Calculations on Re$_{4}$S$_{4}$SeTe$_{3}$ in Pm with HSE06 hybrid DFT yield a theoretical E$_{gap}$ of 0.0 eV.

Calculations on GeSiO$_{4}$ in Cmmm (-1.2% uniaxial strain parallel to [100]) with GW (G0W0 from PBE) yield a theoretical E$_{gap}$ of 5.1 eV.

With DFT (PBEsol), we obtain for SrAl2TiO6 in R32 (on the lattice of SrAl2ZrO6) a theoretical E$_{gap}$ of 1.9 eV.

With GW (G0W0 from PBE), we obtain for WMoTe$_{4}$ in P-6m2 a theoretical E$_{gap}$ of 1.1 eV.

Calculations on CdZnO$_{2}$ in P3m1 ((10-10) plane strained biaxially by +0.75%) with revPBE+D3 yield a theoretical E$_{gap}$ of 0.2 eV.

With DFT (PBE), we obtain for Rb$_{4}$Si$_{2}$GeCS$_{2}$ in Cm (uniaxially strained by +2.4% along [100], zero transverse strain) a theoretical E$_{gap}$ of 1.0 eV.

Calculations on galena (PbS) in Fm-3m (+2.4% uniaxial strain along [001], other dimensions held) with revPBE yield a theoretical E$_{gap}$ of 0.7 eV. Experiment gives unstrained PbS (Fm-3m) a band gap of 0.41 eV (bulk).

With HSE06@PBE, we obtain for NaCaBO$_{3}$ in C2/c a theoretical E$_{gap}$ of 5.1 eV.

With DFT (PBE), we obtain for Ga$_{2}$AlP$_{3}$ in Cc (+2.25% uniaxial strain parallel to [001]) a theoretical E$_{gap}$ of 1.5 eV.

With DFT-LDA, we obtain for Mn$_{2}$Fe$_{5}$NiB$_{4}$ in Pm a theoretical E$_{gap}$ of 0.0 eV.

With PW91, we obtain for CsRbCd$_{2}$F$_{6}$ in Fm-3m (-1% uniaxial strain parallel to [111]) a theoretical E$_{gap}$ of 3.3 eV.

With r2SCAN meta-GGA, we obtain for Na$_{4}$Mn$_{4}$PAs$_{3}$ in Pmm2 (FM state) a theoretical E$_{gap}$ of 0.0 eV.